At the r²SCAN+rVV10 level, CH6Br3MnP (No. 1) shows a minimum C–H interatomic distance of 1.09 Å, a minimum P–H interatomic distance of 1.39 Å, a minimum H–Br interatomic distance of 2.50 Å and a minimum Mn–Br interatomic distance of 2.64 Å.

According to r²SCAN shifted to the HSE06 gap + spin-orbit coupling, AtBr2Rb (No. 166) has a calculated onset energy in excess of the band gap Eg of 0.51 eV, an absorption threshold for vertical transitions at α = 10 μm⁻¹ of 4.22 eV, an α_dir(589 nm) of 0.00 per μm and an ideal solar cell efficiency for a 0.5 μm thick absorber with direct absorption only of 5.0 %.

At the r²SCAN+rVV10 level, BaCaSe3Zn (No. 63) shows a calculated smallest direct band-gap energy Eg,dir of 2.40 eV.

According to r²SCAN, Ag6V2O5(AsO4)2 (C2/c) has a mean Bader charge on silver atoms of 0.72 e, a mean Bader charge on vanadium atoms of 2.27 e, a mean Bader charge on arsenic atoms of 2.79 e and a mean Bader charge on oxygen atoms of -1.11 e.

At the r²SCAN level, C2GaSY4 (No. 187) shows a m(Ga) of 0.08 Bohr magnetons.

According to r²SCAN, Sc5Sn3S (P63/mcm) has an unscreened Drude ħω_p of 1.69 eV, a lowest unscreened intraband plasma energy over electric-field directions of 1.62 eV, an energy of the lowest plasmon mode of 15.38 eV, a solar absorptance αs (opaque) of 51 %, a visible light transmittance of a 10 nm film of 26 % and a spectral width of the hyperbolic regime of 0.00 eV.

At the r²SCAN level, AgLa2Zn2 (No. 12) shows a smallest zinc–zinc separation d_min of 2.48 Å, a minimum Ag–Zn interatomic distance of 2.68 Å, a minimum La–Zn interatomic distance of 3.06 Å and a minimum La–Ag interatomic distance of 3.10 Å.

At the r²SCAN + spin-orbit coupling level, FeMoNbTa (No. 216) shows an orbital moment μL of Mo for spins parallel to the c axis of 0.000 Bohr magnetons, an orbital moment μL of Fe for spins parallel to the c axis of 0.050 Bohr magnetons, a local orbital moment on Mo for spin quantisation along the a axis of -0.007 Bohr magnetons and a local orbital moment on Fe for spin quantisation along the a axis of 0.050 Bohr magnetons.

At the r²SCAN level, Ba2Pd6AuGe (C2/m) shows a mean Bader basin volume V_Bader of Ba of 26.2 Å3, a mean Bader basin volume V_Bader of Pd of 21.2 Å3, a mean Bader basin volume V_Bader of Au of 25.2 Å3 and a mean Bader basin volume V_Bader of Ge of 16.6 Å3.

According to r²SCAN+U+rVV10, VCl3·6H2O (No. 14) has a first-order pressure coefficient of the electronic gap of 6.8 meV/GPa, a calculated derivative of the band gap with respect to ln V of -0.15 eV, a calculated logarithmic volume derivative of the minimum direct bandgap of -0.12 eV, a d ln M/d ln V of -0.01 and an incompressibility K of 21.2 GPa.

At the r²SCAN+rVV10 level, TlPbBiCl6 (P-31c) shows an electron DOS effective mass of 0.76 mₑ, an electron effective density of states (Nc) at 300 K of 1.7e+19 per cm³, a splitting between the lowest and second-lowest conduction bands of 0.14 eV, an effective hole mass of 0.85 mₑ, a valence band DOS mass of 0.82 mₑ and a valence-band effective DOS at 300 K of 1.9e+19 per cm³.

According to r²SCAN, Si23Sr (No. 223) has a calculated bandgap energy of 0.00 eV.

At the r²SCAN level, Au3Ni (No. 139) shows a 3d orbital population per Ni atom (occupied states) of 8.9, a centroid of the occupied Ni 3d PDOS (EF = 0) of -1.00 eV, a 5d orbital population per Au atom (occupied states) of 9.7 and a centroid of the occupied Au 5d PDOS (EF = 0) of -4.50 eV.

At the r²SCAN level, NiScY2 (No. 44) shows a total magnetic moment per atom of 0.00 μB per atom.

At the r²SCAN level, Al2CuGaSc4 (No. 166) shows an orbital-resolved DOS at EF for Sc 3d (eV⁻¹ per Sc atom) of 1.01, an orbital-resolved DOS at EF for Cu 3d (eV⁻¹ per Cu atom) of 0.33, an orbital-resolved DOS at EF for Ga 4s (eV⁻¹ per Ga atom) of 0.023, an orbital-resolved DOS at EF for Ga 4p (eV⁻¹ per Ga atom) of 0.28 and an orbital-resolved DOS at EF for Al 3p (eV⁻¹ per Al atom) of 0.24.

At the r²SCAN level, CeH2NiSi (No. 194) shows a total magnetic moment per atom of 0.00 μB per atom.